Computed values

crystal, symmetry, case, theory, remark, result
anti-K2NiF4-type Ca4As2O, -, -, MACE-MPA-0 (machine-learned potential), -, cell volume per atom 23.3 Å3/atom
Hf2Pt2Se3S5, -, "2D form, under an in-plane biaxial strain of +3%", PET-MAD-S 1.6+D3(BJ) (machine-learned potential), -, E_strained − E_unstrained 13.44 meV/atom; mean in-plane 2D stress (positive = tensile) 1.968 N/m
L12 TiPd3, Pm-3m, constrained to the TiZn3 lattice, WC, without LO-TO splitting, maximum zone-center phonon frequency (no LO-TO splitting) 225 cm-1
HfTi3Si4, Pm, under uniaxial strain of -2.4% in the [001] direction, DFT-PBEsol, -, longest Si bond length in the first coordination shell 2.799 angstrom; average transverse strain 0.681 %
La2TiVO6, Fm-3m, -, MACE-MPA-0 (machine-learned potential), -, cell volume per atom 12.5 Å3/atom
WGe2, I4/mmm, "+1.5% uniaxial strain along [001], other dimensions held", DFT-r2SCAN, -, theoretical energy band gap 0.00 eV
Al2Sc3N5, C2/m, -, revPBE, -, harmonic mean of the directional hole effective masses 0.428 m_e
OsRuAs4, P2/m, -, DFT-PBE, -, wavenumber of the lowest-lying optical phonon at the Brillouin zone centre (negative if imaginary) 128.9 cm-1
RbKCd2F6, Fm-3m, constrained to the RbKZn2F6 lattice, HSE06@PBE, -, theoretical energy band gap 5.10 eV
Pb2ZrSnO6, R3m, at 7.5 GPa, DFT (LDA), -, electron band mass 0.32 m_e
Sr2CaTi3O9, P4/mmm, P = 3 GPa, DFT-PBEsol, -, relative volume variation -1.542 %
GeSSe, -, "sheet, on the lattice of PtSSe", DFT-PBE, -, ⟨dNN⟩ 2.502 angstrom; thickness between the outermost atoms 2.998 angstrom; average distance from the Ge site to its 6 nearest neighbors 2.547 angstrom
W2Se3Te, -, "2D form, under an in-plane biaxial strain of -1%", DFT-PBE, doubtful, ionization potential 5.14 eV
fluorite-type SnO2, Fm-3m, -, rev-vdW-DF2, doubtful, electronic DOS in a window of about ±0.2 eV centered on the Fermi energy 0.009 states/eV per atom
Sc2GaAl2N5, R-3m, -, PET-MAD-S 1.6+D3(BJ) (machine-learned potential), -, wavenumber of the lowest-lying optical phonon at the Brillouin zone centre (negative if imaginary) 113.9 cm-1
LaBiAl2O6, P4/mmm, -, DFT-PBEsol, -, harmonic mean of the directional hole effective masses 1.144 m_e